DFT results

rev-vdW-DF2//r2SCAN+rVV10 run on amorphous SiO2 surface bearing 4.1 OH groups per nm², MoCl5 adsorbed on a full inhibitor layer of trimethoxy(phenyl)silane (bound by SiPh(OMe)3 + H* → SiC8H11O2* + CH4O; 2.1 per nm²), supercell area of 1.45 nm² (remark: not checked against measurements; one patch of a glass that a learned potential made; the slab has a lower form) finished: molecular E_ads, negative for exothermic adsorption = -0.57 eV
optB88-vdW//r2SCAN+rVV10 run on bare (0001) face of ruthenium, (cyclopentadienyl)tris(dimethylamido)hafnium adsorbed on a full inhibitor layer of trichloro(propyl)silane (bound by Si(nPr)Cl3 → SiC3H7Cl* + 2 Cl*; 1.3 per nm²), less one molecule per cell,, supercell area of 1.57 nm² (remark: not checked against measurements; the inhibitors move aside, over an unknown barrier) finished: molecular E_ads, negative for exothermic adsorption = -2.96 eV
optB88-vdW//r2SCAN+rVV10 run on O-terminated TiN(111) with 1 ML O on the sites of the next N layer and H on 1/3 of the O atoms, MoO2Cl2 adsorbed, supercell area of 0.93 nm² (remark: not checked against measurements; crowded by its periodic images; the adsorbed molecule is an ion) finished: molecular E_ads, negative for exothermic adsorption = -1.12 eV
rev-vdW-DF2//r2SCAN+rVV10 run on amorphous Al2O3 surface bearing 7.2 OH groups per nm², MoOCl4 adsorbed, supercell area of 1.11 nm² (remark: not checked against measurements; includes a surface proton's move; one patch of a glass that a learned potential made; the slab has a lower form) finished: molecular E_ads, negative for exothermic adsorption = -1.32 eV